1. CaAg2Zn2 (No. 139), In on the Ag site, 1-in-10 replacement: r2SCAN meta-GGA substitution energy E_sub -0.28 eV
2. BaLa5Sb6 (No. 12), Hf on the La site (site 3 of 3), 1-in-15 replacement: HSE06 hybrid DFT substitution energy E_sub 1.47 eV